Calculated properties

* monoclinic Mg3 N4 Sn1 Sr1 (space group #8): hybrid DFT (HSE06) calculated energy band gap 2.03 eV
* orthorhombic Al4 C4 Si1(101) surface (space group #62): DFT (r2SCAN) γ_surf 2.09 J m⁻²
* orthorhombic Ge1 La1 Si1 (space group #74): DFT (r2SCAN) crystal density 5.79 g cm⁻³, decomposition energy (negative if stable) 17 meV atom⁻¹, cohesive energy (E_coh) 4.88 eV/atom, total density of states (TDOS) at EF 0.47 per eV per atom
* monoclinic Fe1 Mn3 S6 (space group #6): hybrid DFT (HSE06) magnetic moment per atom 0.00 μB/atom
* orthorhombic O8 V2 Zn3 (space group #64), temperature: 300, mass of: Zn, mass: 24.3: Boltzmann equation in r2SCAN, with Zn's mass set to 24.3 wave-like tunneling fraction of the lattice thermal conductivity at 300 K from the Boltzmann transport equation in r2SCAN with the mass of one element altered 16.63 %, Γ_4ph/Γ_total of heat-carrying phonons at 300 K (r2SCAN, BTE, mass of one element changed) 7.5 %, phonon MFP at 50% κL accumulation at 300 K from the r2SCAN BTE with the atomic mass of one element modified 25.2 nm, lattice thermal conductivity along the a axis at 300 K from the Boltzmann transport equation in r2SCAN with the atomic mass of one element changed 3.93 W m⁻¹ K⁻¹, b-axis lattice thermal conductivity at 300 K (BTE, r2SCAN) with the atomic mass of one element changed 3.96 W m⁻¹ K⁻¹, c-axis lattice thermal conductivity at 300 K from the Boltzmann transport equation in r2SCAN with the atomic mass of one element altered 5.40 W m⁻¹ K⁻¹
* monoclinic Cr1 K1 O7 V2 (space group #13): r2SCAN+U (remark: the magnetic order is undecided) magnetic moment per atom 0.27 μB/atom
* Fe2SiS4 (space group Pnma): Boltzmann equation in r2SCAN (remark: without scattering by spins) lattice thermal conductivity anisotropy ratio κ_max/κ_min at 300 K (BTE, r2SCAN) 1.86, lattice thermal conductivity along the least conductive direction at 300 K (BTE, r2SCAN) 2.00 W m⁻¹ K⁻¹, average κL at 300 K (BTE, r2SCAN) 2.87 W m⁻¹ K⁻¹, average lattice thermal conductivity at 300 K for a grain size of 50 nm (r2SCAN) 1.7 W m⁻¹ K⁻¹
* tetragonal Ag1 Cu2 Se4 Ta1 (space group #111): r2SCAN+rVV10 E_f -0.53 eV/atom
* rhombohedral B2 Ga1 O6 Sc1 (space group #148): Boltzmann equation in r2SCAN r2SCAN BTE coherent share of κ_lat at 300 K 2.40 %, lattice thermal conductivity anisotropy ratio κ_max/κ_min at 300 K (BTE, r2SCAN) 1.19, lattice thermal conductivity along the least conductive direction at 300 K (BTE, r2SCAN) 12.77 W m⁻¹ K⁻¹, mean relative phonon linewidth at 300 K (BTE, r2SCAN) 1.14 %, κl,avg at T = 300 K (r²SCAN) 14.39 W m⁻¹ K⁻¹
* CaHgZn2S4 (space group I-42m): DFT (r2SCAN) crystal density 4.41 g cm⁻³, decomposition energy (negative if stable) 132 meV atom⁻¹, cohesive energy (E_coh) 3.19 eV/atom
* hexagonal B1 S1 Ta2 (space group #194): DFT (r2SCAN) magnetic moment per atom 0.00 μB/atom
* hexagonal Ga1 N3 Sr3 (space group #176): hybrid DFT (HSE06) calculated Eg (direct) 1.53 eV
* hexagonal Hf1 Zr1 (space group #187): derived from Eliashberg theory (on r2SCAN's linear response, with PBEsol's spin-orbit correction) pair-breaking current density in the absence of defects 4.38 MA/cm²
* monoclinic As1 Mg2 P3 Sn2 (space group #5): DFT (r2SCAN) E_f -0.41 eV/atom
* monoclinic Lu2 O4 (space group #12): hybrid DFT (HSE06) calculated Eg (direct) 5.96 eV, bandgap calculated with spin–orbit coupling (SOC) 5.90 eV
* orthorhombic Cd1 La1 Pt1 (space group #63): r2SCAN, with independent particles imaginary refractive index k of the film at 248 nm 2.12, thin-film refractive index (n) at λ = 248 nm 1.56
* PbSc2Te4 (space group C2/m): r2SCAN+rVV10 bulk modulus B 39 GPa
* hexagonal Ba2 Mn2 O1 P2 (space group #194): Meep, on r2SCAN+rVV10 with the gap of HSE06 wire grid polarizer contrast ratio at 365 nm 23.5 dB, wire-grid transmission for the passed polarisation at 365 nm 68 %
* monoclinic Ga2 Mg2 N4 Sr1 (space group #8): r2SCANh calculated energy band gap 3.03 eV
* tetragonal Cr1 O6 Y2 (space group #121): DFT (r2SCAN) magnetic moment per atom 0.00 μB/atom
* orthorhombic Al1 In2 N3 (space group #36): hybrid DFT (HSE06) largest principal value of the lattice thermal conductivity tensor at 300 K (HSE06, phonon BTE) 56.32 W m⁻¹ K⁻¹
* hexagonal Ni1 P2 Sm2 (space group #194): DFT (r2SCAN) crystal density 6.91 g cm⁻³, decomposition energy (negative if stable) 21 meV atom⁻¹, total density of states (TDOS) at EF 0.32 per eV per atom
* tetragonal Be1 Te4 Zn3 (space group #121), temperature: 300: Boltzmann equation in r2SCAN+rVV10 average κL at 300 K (BTE, r2SCAN) 15.77 W m⁻¹ K⁻¹, lattice thermal conductivity along the least conductive direction at 300 K (BTE, r2SCAN) 15.11 W m⁻¹ K⁻¹, lattice thermal conductivity anisotropy ratio κ_max/κ_min at 300 K (BTE, r2SCAN) 1.07, mean relative phonon linewidth at 300 K (BTE, r2SCAN) 0.69 %, r2SCAN BTE coherent share of κ_lat at 300 K 0.57 %
* tetragonal Mn1 Zn5 Zr6(100) surface (space group #123): DFT (r2SCAN) γ_surf 1.86 J m⁻²